Simulation summary

Formula  Symmetry  Theory  Remark  Excess enthalpy over a mechanical mixture of C2/c BaC<sub>2</sub>N<sub>2</sub>S<sub>2</sub> and C2/c SrC<sub>2</sub>N<sub>2</sub>S<sub>2</sub> [meV/atom]
BaSrC4N4S4  C2  WC  doubtful: it includes the strain energy of another functional's geometry  2.117